Simulation summary

According to HSE06, hexagonal Ca$_{2}$SBr$_{2}$ (space group #194) has a calculated E$_{g}$ (direct) of 5.23 eV.
According to r2SCAN, rhombohedral HgLi$_{2}$O$_{2}$ (space group #166) has a D$_{calc}$ of 6.61 g/cm^3, an energy above the lowest-energy combination of other phases of 48 meV atom⁻¹ and a cohesive energy of 3.29 eV atom⁻¹.